the In₀.₆₂₅Al₀.₂₅Ga₀.₁₂₅As/In₀.₂₅Al₀.₇₅As₀.₈₇₅Sb₀.₁₂₅ interface, strained to InP (001) was studied in HSE06+SOC, where its electron barrier from the first layer into the second equals 0.638 eV, its hole barrier from the first layer into the second equals 0.0935 eV, its theoretical first layer's gap equals 0.924 eV and its theoretical second layer's gap equals 1.66 eV. Within r2SCAN, V₃Re₄Co (#229) is found to have a magnetic moment of 0.29 μB per atom. P63mc InN(0001)A on Fm-3m HfO2(111) was studied in r²SCAN+rVV10 with HSE06 band edges, where its valence offset (film less substrate) equals 2.66 eV and its conduction offset (film less substrate) equals -2.09 eV. Li(110) (Im3̄m) on a Ti₂Se(010) (Pnnm) substrate, coincidence cell 3 was studied in r²SCAN+rVV10, where its work of separation equals 1.55 J/m² and its shortest distance across equals 2.47 Å. TiNBr on HfSeS was studied in HSE06 with r²SCAN's spin-orbit shift, where its theoretical lower sheet's gap equals 1.41 eV and its theoretical upper sheet's gap equals 1.60 eV. Ga₂O₃(0001) (R3̄c) grown on MgTiO₃(0001) (R3̄) was studied in r²SCAN+rVV10 with HSE06 band edges, where its valence offset (film less substrate) equals 0.779 eV and its conduction offset (film less substrate) equals 0.147 eV. Within r²SCAN+rVV10 with HSE06 band edges, Te₄O₉(0001) (R3̄) with a RuO₂(101) (P4₂/mnm) overlayer (remark: this method failed a lab check: a barrier's change between two metals on one substrate) is found to have an electron barrier of 0.842 eV and a hole barrier of 2.78 eV. BaZrO₃(110) (Pm3̄m) grown on BaBiO₃(101̄) (C2/m) was studied in r²SCAN+rVV10 with HSE06 band edges, where its valence offset (film less substrate) equals -2.04 eV and its conduction offset (film less substrate) equals 2.05 eV. Within r²SCAN+rVV10 with HSE06 band edges, ZnSe(110) (F4̄3m) grown on AlAs(110) (F4̄3m) is found to have a valence offset (film less substrate) of -0.535 eV and a conduction offset (film less substrate) of -0.173 eV. As measured, the interface of ZnSe with AlAs has a valence band offset of 0.4 eV (AlAs's edge is the higher). Within r²SCAN+rVV10, CdBr₂(0001) (P6₃mc) [4H polytype] on a MnTe(101̄0) (P6₃/mmc) substrate is found to have a work of separation of 0.177 J/m², a shortest distance across of 4.11 Å and an interface dipole of -0.0207 eV. Within r²SCAN+rVV10, TiN(100) (Fm3̄m) on a DyCl₃(001) (Cmcm) substrate is found to have a shortest distance across of 2.73 Å and an interface dipole of -1.24 eV. Within r²SCAN+rVV10 with HSE06 band edges, the Ta(110)/CaF₂(110) interface is found to have an electron barrier of 2.70 eV.